Task: estimate the DFT-HSE06 result for Au incorporated on the Cu sublattice (4-fold site) in Cu2O5Y2 (Pnma, orthorhombic) (site fraction 1/8).
Answer: calculated max. energy gap near E_F 2.225 eV and calculated gap between the highest occupied and lowest unoccupied levels 0.073 eV

Task: estimate the OFR2 result for Ta incorporated on the Hf sublattice (15-fold site) in AlHf3N (Cmcm, orthorhombic) (site fraction 1/18) (remark: doubtful: it includes the strain energy of another functional's geometry).
Answer: substitution energy 0.59 eV

Task: estimate the DFT-r2SCAN result for α-B2Mo(11-20) surface (slab thickness = 4.5 Å).
Answer: mean nearest-neighbor separation 1.938 Å, extent of the slab's atomic coordinates along the surface normal 3.087 Å and shortest nearest-neighbor distance 1.719 Å

Task: estimate the DFT-HSE06 result for the (110) surface of Sn4BiTe5 (I4/m) (7.0 Å film).
Answer: mean density of states in a window of roughly ±0.2 eV centred on E_F 0.302 states/eV per atom

Q: What does SCAN+rVV10 give for a thin (110)-oriented layer of AlCoCuIr (thickness t ≈ 8 Å)?
A: The electron work function is 4.92 eV.

Task: estimate the DFT-r2SCAN result for Ca3Cu2O5(010) surface (Immm, orthorhombic) (slab thickness = 7.6 Å).
Answer: mean nearest-neighbor separation 2.024 Å, extent of the slab's atomic coordinates along the surface normal 6.046 Å and shortest nearest-neighbor distance 1.854 Å

Task: estimate the DFT-PBEsol result for Sb incorporated on the Te sublattice in a sheet of S4TeZr (site fraction 1/6) (remark: doubtful).
Answer: substitution energy -0.47 eV

Q: What does DFT-r2SCAN give for Zr incorporated on the Sr sublattice (4-fold site) in Mg2Sr3 (P4/mbm, tetragonal) (site fraction 1/18) (remark: doubtful: the k-mesh, or the interpolation on it, may be too coarse)?
A: The cell parameter a is 8.915 Å, the lattice parameter c is 5.204 Å and the average distance from the impurity site to the 4 nearest atoms is 3.254 Å.